Calculated properties

CaPt2 (P63/mmc), r2SCAN lattice parameters and atomic positions | r2SCAN + spin-orbit coupling + Boltzmann transport with a constant relaxation time (remark: the same calculation in r2SCAN missed its lab check on Hall coefficients for a constant mean free path; a component's sign depends on the scattering that is assumed) | ordinary weak-field Hall coefficient at 295 K (negative if electron-like) (field along a): -6.59 ×10⁻¹⁰ m³/C | ordinary weak-field Hall coefficient at 295 K (negative if electron-like) (field along c): 6.32 ×10⁻¹⁰ m³/C | ordinary weak-field Hall coefficient at 295 K (negative if electron-like) (averaged over directions): -2.29 ×10⁻¹⁰ m³/C
A15 Ta3Sb, r2SCAN lattice parameters and atomic positions | r2SCAN + Boltzmann transport with a constant relaxation time (remark: this method missed its lab check on Hall coefficients for a constant mean free path) | ordinary weak-field Hall coefficient at 295 K (negative if electron-like): 0.978 ×10⁻¹⁰ m³/C
L12 TiIr3 (Pm-3m), r2SCAN lattice parameters and atomic positions | LAK + Boltzmann transport with a constant relaxation time (remark: the same calculation in r2SCAN missed its lab check on Hall coefficients for a constant mean free path) | ordinary weak-field Hall coefficient at 295 K (negative if electron-like): 2.00 ×10⁻¹⁰ m³/C
Nb2CAs MAX phase, r2SCAN lattice parameters and atomic positions | LAK + Boltzmann transport with a constant mean free path (remark: the same calculation in r2SCAN missed its lab check) | ordinary weak-field Hall coefficient at 295 K (negative if electron-like) (field along a): -0.339 ×10⁻¹⁰ m³/C | ordinary weak-field Hall coefficient at 295 K (negative if electron-like) (field along c): -1.94 ×10⁻¹⁰ m³/C | ordinary weak-field Hall coefficient at 295 K (negative if electron-like) (averaged over directions): -0.874 ×10⁻¹⁰ m³/C